Simulation summary

amorphous InGaZnO4 with a low mass density of 4.75 g cm⁻³, O atom (bonded to 2 In and 1 Ga; 3.33 Å from the defect) at interstitial H (charge -1; as a hydroxyl; nearest metals Zn at 2.5 Å, In at 2.8 Å, Ga at 2.9 Å, In at 2.9 Å and Ga at 3.5 Å) by LAK on r²SCAN geometries (remark: such values missed their lab check; a learned potential made the glass; it may ionize in a larger cell; metals trap two of the electrons, and in HSE06 such forms are almost never as stable as charge +1; includes a lasting rearrangement of the glass) => C_Q (e²qQ/h) of ¹⁷O 4.81 MHz